Crystal & System & Theory & Remark & Result \\
\hline
isolated neutral Nb–Cs diatomic system & lowest-energy state found, zero impact parameter, as a function of c.m. collision energy & scalar-relativistic MP2 & not checked against measurements; less sure, as one determinant describes the pair poorly & distance of closest approach (at 1 eV) 2.294 Å; distance of closest approach (at 3 eV) 2.108 Å; distance of closest approach (at 10 eV) 1.833 Å \\
AlN in the flat-layer P6_3/mmc-type hexagonal structure (planarity imposed), with Ca on 25% and Zr on 25% of cation sites & zero stress, one Al$_{24}$Ca$_{12}$Zr$_{12}$N$_{48}$ special quasirandom structure (SQS) & r2SCAN+rVV10 & - & effective coordination number of N 3.9; mean bond length of N 2.055 Å \\
hydroxyl-covered anatase TiO$_2$(001) with a terminal OH density of 4.7 × 10¹⁴ cm⁻² & O atom (in C9H21O6Ti; bonded to C and Ti; accepting an H bond from O; one of 3 alike) of the adsorbed product of the step O-Ti(OiPr)3* + O3 → O-Ti(OiPr)2(OCMe2-OOOH)* (earlier: Ti(OiPr)4 binds at O-H and loses OiPr as iPrOH), surface coverage 0.78 nm⁻² & r2SCAN ΔSCF on r2SCAN+rVV10 geometries & its lab check passed, but had no case like this; the real surface's full reconstruction is left out; the product may have lower forms & core-level O 1s binding energy (from the vacuum level of the adsorbate-free surface, calibrated to one measured line) 536.24 eV; core-level O 1s binding-energy shift (relative to the substrate's own line) 0.59 eV; initial-state part of the O 1s shift (relative to the substrate's own line) -0.38 eV; final-state (screening) part of the O 1s shift (relative to the substrate's own line) 0.97 eV \\
electron-induced heterolytic cleavage PCl$_5$ → PCl$_4$⁺ + Cl⁻ in the gas phase & - & B2GP-PLYP-D3(BJ)//ωB97X-D3(BJ) & not checked against measurements & thermochemical threshold energy at 0 K 5.62 eV \\